LiCoN (#31), +4.5% biaxial strain in the (010) plane; TPSS; optical reflectance for 589 nm light 60.59 %; n(589 nm) 2.740; k at 589 nm 3.718; n(193 nm) 1.406; k at 193 nm 1.695
cubic strontium titanium oxide (#221); HSE06 (remark: doubtful: two programs disagree under PBEsol); optical reflectance for 589 nm light 14.42 %; k at 193 nm 1.534
BaSrCo₄P₈ (#123), +3% biaxial strain in the (001) plane; LAK; optical reflectance for 589 nm light 45.84 %; n(589 nm) 3.095; k at 589 nm 2.467; n(193 nm) 2.018; k at 193 nm 1.718
NbWCo₈ (#83); r²SCAN; optical reflectance for 589 nm light 57.98 %; n(589 nm) 4.414; k at 589 nm 3.565; n(193 nm) 0.943; k at 193 nm 2.233
WPb₃S₄Se₄ (#160); r²SCAN; optical reflectance for 589 nm light 36.59 %; n(589 nm) 3.332; k at 589 nm 1.501; n(193 nm) 1.474; k at 193 nm 1.958; strong-absorption edge at α = 10 × 10⁴ cm⁻¹ 0.833 eV
Nb₃Co₂NiSi₃ (#156); TM; optical reflectance for 589 nm light 52.67 %; n(589 nm) 4.983; k at 589 nm 2.514; n(193 nm) 1.470; k at 193 nm 2.618
V₃B₂ (#127); r²SCAN (remark: doubtful: two programs disagree under PBEsol); optical reflectance for 589 nm light 53.52 %; k at 589 nm 3.135; k at 193 nm 2.526
Ti₂Co₄ZnAl (#123); r²SCAN; optical reflectance for 589 nm light 52.04 %; n(589 nm) 4.644; k at 589 nm 2.622; n(193 nm) 1.403; k at 193 nm 1.920
AsO2 (Im-3m); TASK; optical reflectance for 589 nm light 50.52 %; n(589 nm) 2.323; k at 589 nm 2.781; n(193 nm) 2.132; k at 193 nm 0.434
InAlNSb (P3m1); PBEsol; optical reflectance for 589 nm light 27.51 %; n(589 nm) 3.177; k at 589 nm 0.287; n(193 nm) 1.291; k at 193 nm 2.345
VNi₂Si (#11), at 20 GPa; PBEsol; optical reflectance for 589 nm light 57.60 %; n(589 nm) 3.724; k at 589 nm 3.580; n(193 nm) 1.803; k at 193 nm 2.023
beta-plumbic oxide; r2SCAN+rVV10; optical reflectance for 589 nm light 19.01 %; n(589 nm) 2.376; k at 589 nm 0.580; n(193 nm) 1.674; k at 193 nm 0.845; vs experimental value: refractive index 2.3 (at 589 nm)
GaSb₃S₃Te₃ (#6); r2SCAN+D3(BJ); optical reflectance for 589 nm light 53.81 %; n(589 nm) 4.637; k at 589 nm 2.895; n(193 nm) 1.192; k at 193 nm 1.718
Ru₂NiAl₃ (#123); WC; optical reflectance for 589 nm light 45.08 %; n(589 nm) 2.409; k at 589 nm 2.434; n(193 nm) 2.540; k at 193 nm 1.649
Nb3CrC2N2 (P3m1); r²SCAN; optical reflectance for 589 nm light 42.80 %; n(589 nm) 3.497; k at 589 nm 2.057; n(193 nm) 2.274; k at 193 nm 2.211
In2Al3N3P2 (R3m); PBEsol; optical reflectance for 589 nm light 22.30 %; n(589 nm) 2.772; k at 589 nm 0.206; n(193 nm) 2.002; k at 193 nm 2.251